DFT results

trigonal Au₃Bi₂ in P3̄m1 by GGA-PBEsol → formation energy 0.03 eV per atom
trigonal Ru₃CoAl₆ in P3m1, [11̄00] axis strained uniaxially by +0.5% by GGA-PBEsol → volume 14.8 Å³ per atom
CdSn3O4 in P3m1 by GGA-PBEsol (remark: doubtful) → hole mass (harmonic mean over directions) 4.180 m_e
orthorhombic Ru₃Mo₂NiCu₂ in C222 by PET-OMat-S (machine-learned potential) → shear modulus (Hill average) 65.24 GPa, Young's modulus (Hill average) 179.1 GPa, Poisson's ratio (Hill average) 0.372, longitudinal speed of sound in a polycrystal 5.521 km/s, transverse speed of sound in a polycrystal 2.490 km/s, elastic Debye temperature 351.7 K
Ga4Se3S in P3m1, -3% biaxial strain in the (0001) plane by DFT-LDA → electron effective mass 0.44 electron masses
monoclinic B₄N₃Sb in Cm by GFN1-xTB (tight binding) → volume 10.4 Å³ per atom
AsSbS₃, 2D sheet by GGA-PBE → mean in-plane Young's modulus of the sheet 72.97 N/m
T-phase bismuth ferrite by LDA+U (remark: doubtful) → hole mass (harmonic mean over directions) 2.131 m_e